[rev-vdW-DF2] α-cristobalite SiO2(101) with 4.9 single silanols per nm², band of the symmetric C-H stretch of CH3 bonded to O (3 modes per cell) at the reacting site before the step O-Hf(OMe)3* + H2S → O-Hf(OMe)2(SH)* + MeOH (earlier: Hf(OMe)4 monomer binds at O-H and loses OMe as MeOH), 1.6 nm² cell (remark: such values missed their lab check in r2SCAN+rVV10): harmonic wavenumber (intensity-weighted mean) = 2906 cm-1